First-principles data

crystal & space group & case & method & remark & result \\
\hline
ZnNi$_2$Sc$_2$ & Immm & -2.25% biaxial (010) strain at constant perpendicular cell length & PBEsol+DMFT & - & largest screened d-shell local moment in the paramagnetic phase 0.029 μB; max. instantaneous d moment 0.983 μB; quasiparticle mass renormalisation 1.073 \\
Pt$_2$RhCo$_5$ & P3m1 & - & PBEsol+DMFT & - & largest screened d-shell local moment in the paramagnetic phase 1.287 μB; max. instantaneous d moment 1.799 μB; quasiparticle mass renormalisation 2.695 \\
CoFeSi & P3m1 & - & PBEsol+DMFT & - & largest screened d-shell local moment in the paramagnetic phase 2.352 μB; max. instantaneous d moment 2.599 μB \\
Au2PdAg & Fm-3m & - & PBEsol+DMFT & - & largest screened d-shell local moment in the paramagnetic phase 0.008 μB; max. instantaneous d moment 0.622 μB; quasiparticle mass renormalisation 1.014 \\
PtCo2Pd & P3m1 & on the lattice of FeCo2Pd & PBEsol+DMFT & - & largest screened d-shell local moment in the paramagnetic phase 1.002 μB; max. instantaneous d moment 1.690 μB; quasiparticle mass renormalisation 2.244 \\
VAl$_3$C$_2$P$_2$ & P-3m1 & - & PBEsol+DMFT & - & largest screened d-shell local moment in the paramagnetic phase 0.291 μB; max. instantaneous d moment 1.808 μB; quasiparticle mass renormalisation 1.184 \\
MnCo2InN & P4/mmm & -0.8% uniaxial strain along [001] & PBEsol+DMFT & - & largest screened d-shell local moment in the paramagnetic phase 2.605 μB; max. instantaneous d moment 2.994 μB \\
CrInO$_2$ & C2/m & +0.75% biaxial strain parallel to (010) & PBEsol+DMFT & - & largest screened d-shell local moment in the paramagnetic phase 2.924 μB; max. instantaneous d moment 3.068 μB \\
Al$_2$CoIr$_2$VTi$_2$ & I-4 & - & PBEsol+DMFT & - & largest screened d-shell local moment in the paramagnetic phase 2.243 μB; max. instantaneous d moment 2.707 μB \\
MnPb$_4$Se$_2$Te$_3$ & I4mm & -1.2% biaxial strain parallel to (001) & PBEsol+DMFT & not the ground state & largest screened d-shell local moment in the paramagnetic phase 4.846 μB; max. instantaneous d moment 4.862 μB \\
MoHf$_4$N$_4$ & I4/m & - & PBEsol+DMFT & - & largest screened d-shell local moment in the paramagnetic phase 0.108 μB; max. instantaneous d moment 1.693 μB; quasiparticle mass renormalisation 1.073 \\
Mn$_2$Ag$_2$NiO$_6$ & R3 & - & PBEsol+DMFT & - & largest screened d-shell local moment in the paramagnetic phase 2.952 μB; max. instantaneous d moment 3.134 μB \\